Computed values

In3GaAs4 (space group Pm), Sn substituting for As (site 4 of 4), 1 in 16
functional: r2SCAN
unit-cell edge length a: 7.024 angstrom
lattice constant b: 4.209 angstrom
cell parameter along the c axis: 7.405 angstrom
mean distance between the dopant and its 4 nearest neighbours: 2.720 angstrom
change in average atomic volume: 1.378 %

tetragonal Mg2Rh5GaB2 (space group P4/mbm), Sn(Ga), 1 in 4
functional: PBEsol
energy of substitution: 0.65 eV